Simulation summary

La2Pt3Ga6 (P-62m) was studied in DFT-r2SCAN, where its bulk elastic modulus equals 102 GPa.